1. InNbO4 (indium niobate) [P2/c], (001) slab, 5.1 Å film: r2SCAN IP 7.22 eV
2. W2Mo13 [P-1], (110) slab, 8.4 Å film: HISS (remark: doubtful: it includes the strain energy of another functional's geometry) γ_surf 3.94 J m⁻²